vdW-DF predicts that YAg2Ga2 (I4/mmm) (2.5 GPa) has a calculated VBM–CBM gap of 0.00 eV.
SCAN gives Ga6AsSb5 (Pmm2) a calculated VBM–CBM gap of 0.00 eV.
WC predicts that U2NiZnSn2 (P-6m2) (+3% equibiaxial strain in (0001), other strain components zero) has a calculated VBM–CBM gap of 0.00 eV.
r²SCAN predicts that CoIn2SiO6 (R3) (remark: doubtful) has a calculated VBM–CBM gap of 1.25 eV.
PBEsol predicts that HfTiN2H2 (P4mm) has a calculated VBM–CBM gap of 0.00 eV.
HSE06 predicts that Sc5Co4Pb (P4/mmm) (remark: doubtful: it relaxed to a cell whose proportions differ from the given one's by over 8%) has a calculated VBM–CBM gap of 0.00 eV.
LDA predicts that Ba4SiBr4 (C2/m) (cell parameters taken from Ba4SiCl4) has a calculated VBM–CBM gap of 0.17 eV.
optB88-vdW gives GaAl2As3 (P3m1) ((0001) in-plane biaxial strain of +2.4%) a calculated VBM–CBM gap of 0.69 eV.
LAK gives Mg4Zn3O7 (R-3m) a calculated VBM–CBM gap of 3.38 eV.
r2SCAN+D3(BJ) gives C8H8OS2 (P-1) (+0.5% biaxial strain in the (001) plane) a calculated VBM–CBM gap of 2.17 eV.
PBEsol gives Mg2NbO3 (P-3m1) a calculated VBM–CBM gap of 0.00 eV.
HSE06+D3 gives C4H12Cl2PtS2 (P21/c) a calculated VBM–CBM gap of 4.02 eV.
WC gives Nb3Al4 (Immm) a calculated VBM–CBM gap of 0.00 eV.
BEEF-vdW gives Sr2CoZnO2S2 (P3m1) a calculated VBM–CBM gap of 0.67 eV.
rMS-RPBEl predicts that Ba2Nb5O9 (P4/mmm) ((001) in-plane biaxial strain of +3%) has a calculated VBM–CBM gap of 0.00 eV.
PBEsol+DMFT predicts that CoHfF6 (R-3) has a calculated VBM–CBM gap of 5.38 eV.